compound, symmetry, functional, formation energy per atom [eV atom⁻¹]
hexagonal TiNbN₂, P6̄m2, DFT (PBEsol), -1.5